* CH₃CH₂I(ad) → CH₃CHI(ad) + H(ad) on EtCp/Rh(111) (EtCp precoverage 1.9 × 10¹⁴ cm⁻²), in-plane cell area 1.57 nm²: r²SCAN+rVV10//rev-vdW-DF2 (remark: not checked against measurements; the slab's lower magnetic state isn't used) reaction energy with each species adsorbed separately 0.22 eV
* reaction Ir(CH2CHCHCH2)(Cp)* + O* → Ir(Cp)* + CH2CHCH(CH2)O* on Ir(100): RPBE//rev-vdW-DF2 (remark: this method puts whole depositions too far uphill) reaction energy with each species adsorbed separately -3.31 eV